Computed values

When a neutral Ga-on-Bi antisite defect in orthorhombic Ga2BiSbO8 (#65) (48-atom simulation cell, with respect to the elemental phases) is calculated with HSE (remark: doubtful: it includes the strain energy of another functional's geometry), the ΔE_f is 0.50 eV. When a neutral Zn vacancy in SrRuZnP (P4/nmm) (32-atom cell, from the pure elements) is calculated with PET-MAD-S 1.6 (machine-learned potential), the ΔE_f is 0.33 eV. When a neutral In self-interstitial in rhombohedral Hf4InTe8 (#166) (26-atom simulation cell, with respect to the elemental phases) is calculated with optB88-vdW, the ΔE_f is 0.33 eV. When a neutral As vacancy defect (next to 4 Al) in trigonal GaAl3N2As2 (#156) (32-atom simulation cell, with respect to the elemental phases) is calculated with PET-OMat-S (machine-learned potential), the ΔE_f is 1.39 eV. We ran GGA-PBEsol on a neutral N vacancy defect (site 3 of 4) in orthorhombic ordered In0.75Al0.25N (#31) (32-atom simulation cell, with respect to the elemental phases) and found that its ΔE_f is 1.45 eV. We ran LDA on a neutral Cu-on-W antisite defect (14-fold site) in orthorhombic W2RuCuAl4 (#25) (32-atom simulation cell, with respect to the elemental phases) (remark: doubtful: it includes the strain energy of another functional's geometry) and found that its ΔE_f is -0.21 eV. When a neutral P vacancy defect (site 3 of 3) in orthorhombic In6NP5 (#25) (24-atom simulation cell, with respect to the elemental phases) is calculated with LDA (remark: doubtful: it includes the strain energy of another functional's geometry), the ΔE_f is 2.36 eV. When a neutral Nb-on-Ta antisite (site 2 of 2) in V2NbTa2C5 (R3m) (40-atom cell, from the pure elements) is calculated with HSE (remark: doubtful: it includes the strain energy of another functional's geometry), the ΔE_f is 0.07 eV. We ran LDA on a neutral In-on-Al antisite defect (5-fold site) in monoclinic Sc3InAl2N6 (#8) (36-atom simulation cell, with respect to the elemental phases) (remark: doubtful: it includes the strain energy of another functional's geometry) and found that its ΔE_f is 2.85 eV. We ran r²SCAN+SOC on a neutral In vacancy defect in cubic AgIn2 (#225) (supercell of 24 atoms, under indium-rich conditions) (remark: doubtful) and found that its ΔE_f is 1.05 eV. We ran WC on neutral interstitial H in monoclinic ordered In0.375Ga0.625N (#8) (32-atom simulation cell, with respect to the elemental phases) (remark: doubtful: it includes the strain energy of another functional's geometry) and found that its ΔE_f is 1.60 eV. We ran HSE on a neutral Cu-on-Ge antisite defect (4-fold site) in tetragonal Ba2Cu4SnGe3 (#115) (30-atom simulation cell, with respect to the elemental phases) (remark: doubtful: it includes the strain energy of another functional's geometry) and found that its ΔE_f is 0.38 eV. When a neutral Zr vacancy defect (4-fold site) in monoclinic Zr4CuN2 (#11) (28-atom simulation cell, with respect to the elemental phases) is calculated with N12 (remark: doubtful: it includes the strain energy of another functional's geometry), the ΔE_f is 5.01 eV. When a neutral Cd self-interstitial in tetragonal CdHgZn6Se8 (#111) (32-atom simulation cell, with respect to the elemental phases) is calculated with r²SCAN+rVV10+SOC (remark: doubtful: it includes the strain energy of another functional's geometry), the ΔE_f is 2.09 eV. When a neutral Cl vacancy defect in monoclinic ZrCl2I2 (#13) (30-atom simulation cell, with respect to the elemental phases) is calculated with r²SCAN+D3(BJ), the ΔE_f is 4.01 eV. We ran HSE on a neutral W vacancy in UWB4 (Cmmm) (24-atom cell, from the pure elements) (remark: doubtful: it includes the strain energy of another functional's geometry) and found that its ΔE_f is 2.42 eV.